formula & space group & system & functional & remark & result \\
\hline
CH$_{2}$CHC(ads) → CHCHC(ads) + H(ads) on Al-terminated Al$_{3}$Ta(110) & - & - & harmonic transition-state theory on rev-vdW-DF2 & this method missed its lab check on barriers & log10 of the rate constant of the forward reaction in s⁻¹ at 200 °C 1.8; log10 of the rate constant of the forward reaction in s⁻¹ at 300 °C 3.8; log10 of the rate constant of the forward reaction in s⁻¹ at 400 °C 5.2; log10 of the reverse rate coefficient in s⁻¹ per surface site at 300 °C, for unit coverages of the reacting species 5.3 \\
O$_{2}$ adsorbate on the (0001) surface of α-quartz SiO$_{2}$ with a geminal silanol coverage of 9.7 per nm² & - & intact molecule, surface coverage 0.70 nm^-2 & ωB97M-V//r2SCAN+rVV10 & the same calculation in r2SCAN+rVV10 missed its lab check & energy of adsorption, negative when adsorption is favorable -0.13 eV \\
Cd-doped tetragonal (P42/nmc) ZrO$_{2}$ with Cd on 6.25% of cation sites and compensating vacancies on 3.12% of O sites & - & unstressed, disorder represented by a single Zr$_{30}$Cd$_{2}$O$_{62}$ quasirandom cell & HSE06 on r2SCAN+rVV10 geometries & the same calculation in r2SCAN+rVV10 missed its lab check & energy referenced to the polar Pca21 structure -6.1 meV per formula unit \\
β-N$_{4}$Si$_{3}$ & P6$_{3}$/m, #176 & carbon interstitial (C$_{\mathrm{i}}$), charge +1, spin 1/2, about C1 symmetry, nucleus: Si with 4 N at 1.71 to 1.89 Å, 2.74 Å from the atom with the most spin & HSE & - & local spin population from Voronoi analysis 0.021 electrons; N$_{s}$↑ − N$_{s}$↓ in the atom's PAW sphere 0.006 electrons; site-projected net spin of p character (PAW sphere) 0.007 electrons; integrated d spin density inside the atomic PAW sphere 0.003 electrons \\
amorphous InGaZnO_x (In/Ga/Zn molar ratio 10/1/1) & - & In atom (bonded to 5 O at 2.05 to 2.17 Å), non-defective cell, melt-quench realization 3 & r2SCAN with semicore states & such values missed their lab check, which had only other elements; a learned potential made the glass & QCC C_Q for In-115 316 MHz \\
InGaZnO$_{4}$ in a low-density amorphous state at 5.24 g/cm³ & - & In atom (bonded to 5 O; to 4 O without the defect; 2.41 Å from the defect) at interstitial H (charge -1; as a hydroxyl; nearest metals In at 2.4 Å, In at 2.5 Å, Zn at 2.6 Å, Zn at 2.8 Å and Ga at 3.1 Å) & HSE06 on r2SCAN geometries & such values missed their lab check, which had only other elements; a learned potential made the glass; metals trap two of the electrons, and in HSE06 such forms are almost never as stable as charge +1; includes a lasting rearrangement of the glass & QCC C_Q for In-115 -219 MHz \\
bare Ru(0001) slab & - & MoO2Cl2 adsorbed on a full inhibitor layer of aniline (bound by aniline → C6H6N* + ½ H2; 1.9 per nm²), 1.57 nm² surface unit cell, gas-phase pressure of 10 Pa & transition-state theory on r2SCAN+rVV10 & not checked against measurements; with estimated vibrations & lg θ$_{eq}$ for molecular adsorption at 400 °C, with no reactions considered 0.0 \\
c-CH(SiH$_{3}$)CHCHCHCH on CoSi(100) with mixed Co/Si termination & - & - & rev-vdW-DF2 & some starts fell apart, so it may be short-lived & zero-point energy change on adsorption (ΔZPE) -0.01 eV; total net Bader charge summed over the adsorbate atoms -0.17 e; work function shift on adsorption at 1 adsorbate per 1.17 nm² -0.36 eV; highest adsorbate normal-mode frequency (harmonic approximation) 3110 cm^-1 \\
F_Si defect 3.8 Å beneath the Co/Si-terminated (110) surface of CoSi$_{2}$ & - & - & BEEF-vdW on rescaled rev-vdW-DF2 geometries & the same calculation in rev-vdW-DF2 missed its lab check on pure metals & substitution energy ΔE$_{sub}$ (F source: HF gas minus 0.5 H$_{2}$, Si sink: solid Si) 2.80 eV \\
gas-phase reaction Ir(EtCp)(cod) → IrH(cod) + cyclo[C(CHCH3)CHCHCHCH] & - & cod: 1,5-cyclooctadiene & RPBE//PBE0-D3(BJ) & the same calculation in ωB97M-V missed its lab check on main-group barriers & ΔH‡ at 298 K for one step 282.5 kJ/mol \\
amorphous InGaZnO_x (In/Ga/Zn molar ratio 2/2/1) & - & In atom (bonded to 6 O at 2.09 to 2.44 Å), non-defective cell, melt-quench realization 7 & r²SCAN & such values missed their lab check, which had only other elements; a learned potential made the glass & QCC C_Q for In-115 -240 MHz; electric field gradient asymmetry parameter 0.69 \\
the reaction AlBr2* → AlBr* + Br* on Al-terminated γ-TiAl(110) & - & - & rev-vdW-DF2 & - & r(Al···Br) of the scissile bond in the transition structure 3.27 Å; magnitude of the TS imaginary frequency with the slab atoms held fixed 43 cm^-1; net adsorbate charge at the transition state from Bader analysis -1.02 e; ZPVE correction to the forward barrier height -0.01 eV \\